formula; symmetry; case; functional; remark; result
MgO₄SnZn; Pmc2₁, no. 26; -; DFT-PBE; -; E_form -1.84 eV/atom
S₂W; -; isolated sheet; DFT-PBEsol; -; ionization potential (IP) 5.70 eV
In3Al2PAs4; R3m; (11-20) surface, 4.2 Å film; SCAN; doubtful: it includes the strain energy of another functional's geometry; surface energy 0.51 J/m2
monoclinic InSe; C2/m; sheet, 2 layers; PBE+D3; -; average electron effective mass 0.34 m_e